Simulation summary

| compound | space group | system | theory | remark | result |
|---|---|---|---|---|---|
| sphalerite zinc telluride | - | substitutional C impurity at the Zn site, neutral | r2SCAN | - | onsite force constant Φii of the carbon atom along any direction 6.0 eV/Å² |
| zinc-blende InP | F-43m | C on In's site, charge -1, C relaxed off the site | r2SCAN | rough, as its electronic state depends on the k-points | on-site IFC of C (softest axis) 3.3 eV/Å²; intermediate principal on-site spring constant k_mid of carbon 20.2 eV/Å²; C self-force constant along the stiffest principal axis 20.2 eV/Å² |